Computed values

formula & space group & system & theory & remark & result \\
\hline
amorphous SiO2 with 4.1 OH per nm² & - & Si atom (in C2H7O2Si; bonded to 2 O and C, and to O of the surface) of the adsorbed product of the step O-SiMe(OMe)2* + H2O → O-SiMe(OH)(OMe)* + MeOH (earlier: SiMe(OMe)3 binds at O-H and loses OMe as MeOH), coverage 0.69 per nm² & PBEsol ΔSCF on r2SCAN+rVV10 geometries & not checked against measurements; one small patch, and a learned potential made the glass; the surface is metastable, as it has a lower form; the product may have lower forms & core-level Si 2p3/2 binding-energy shift (relative to Si bonded to 3 O and C in gaseous SiMe(OMe)3) 0.46 eV \\
monoclinic ZrO₂ & P2₁/c, no. 14 & complex formed by a lanthanum substitutional on zirconium and an oxygen monovacancy, charge 0, spin 1/2, on the O site with 3 Zr at a mean 2.09 Å, about C1 symmetry, nucleus: Zr with 6 O at 2.03 to 2.28 Å, with the most spin & DD-PBE0 on HSE06 geometries & hardly checked against measurements for such a metal; the orbital term is left out, and may be large; the isotropic part lacks core polarization & axial ⁹¹Zr hyperfine coupling b (A∥ = a + 2b) -14.7 MHz \\
β-Si₃N₄ (0001) surface without adsorbates & - & surface Si atom (bonded to 3 N, and to N of the adsorbate; 0.2 Å below the adsorbate-free surface's top heavy atom; Si-N 1.63 to 1.79 Å, Si-adsorbate N 1.86 Å) beside intact adsorbed SiH2(NEt2)2, at a coverage of 0.67/nm² & HSE06 ΔSCF on r2SCAN+rVV10 geometries & its lab check passed, but had no case like this; the surface is metastable, as it has a lower form; partly dissociated, with a bond stretched by over 18%; at best metastable, as a reacted form is lower & core-level Si 2p3/2 binding energy (from the vacuum level of the adsorbate-free surface, calibrated to one measured line) 106.79 eV; core-level Si 2p3/2 binding-energy shift (relative to the substrate's own line) -0.02 eV \\
bare Co(0001) surface & - & surface Co atom (bonded to 9 Co, and to O of the adsorbate; level with the adsorbate-free surface's top heavy atom; one of 3 alike) beside reacted SOCl2 (split into S (on Co), O (on Co) and 2 × Cl (on Co)), at a coverage of 1.19/nm² & RPBE ΔSCF on r2SCAN+rVV10 geometries & its calibration, in a metal, may not carry over; other products may be lower; about the mean of a spin-split line & core-level Co 2p3/2 binding energy (from the Fermi level, calibrated to one measured line) 778.31 eV \\
(100) crystal face of the δ form of ZnCl₂ & - & ligand transfer Cl* + Hacac → acac* + HCl, which hands acac to a top Zn atom (originally bonded to 4 Cl), A = 1.82 nm² per surface cell & transition-state theory on r2SCAN+rVV10 & this method missed its lab check on barriers; a lower path may exist; the products lie above the transition state & log10 of the rate constant of crossing the barrier in s⁻¹ (from the adsorbed state, 150 °C) -2.6; log10 of the rate constant of crossing the barrier in s⁻¹ (from the adsorbed state, 250 °C) 0.4; log10 of the rate constant of crossing the barrier in s⁻¹ (from the adsorbed state, 350 °C) 2.5 \\
hydroxylated m-HfO₂(1̄11) with terminal and bridging OH coverages of 2.3 and 2.3 nm⁻² & - & surface Hf atom (bonded to 6 O, and to N of the adsorbate; 1.5 Å below the adsorbate-free surface's top heavy atom; one of 2 alike) beside intact adsorbed Sn(NMe2)4, at a coverage of 0.76/nm² & r2SCAN ΔSCF on r2SCAN+rVV10 geometries & its lab check passed, but had no case like this; at best metastable, as a reacted form is lower; less sure for a transition metal in a compound & core-level Hf 4f7/2 binding-energy shift (relative to the substrate's own line) -0.03 eV; initial-state part of the Hf 4f7/2 shift (relative to the substrate's own line) -0.05 eV; final-state (screening) part of the Hf 4f7/2 shift (relative to the substrate's own line) 0.02 eV \\
clean rhodium (111) surface & - & ordered monolayer of the thiol C2H6S (R-SH → RS* + ½ H2, R = ethyl), coverage 4.02 molecules nm⁻², 1 per surface cell & r2SCAN+rVV10 on rev-vdW-DF2 geometries & this kind of calculation missed its lab check; such changes were mostly too negative & change in work function on coating -1.57 eV \\
alpha-Al2O3 & R-3c & C on O's site next to Ga on Al's site, charge +3, spin 1/2, about C1 symmetry, nucleus: O with 1 C at 1.42 Å and 3 Al at 1.95 to 2.08 Å, 1.42 Å from the atom with the most spin & HSE & - & net p spin on the atom (in its PAW sphere) 0.051 electrons \\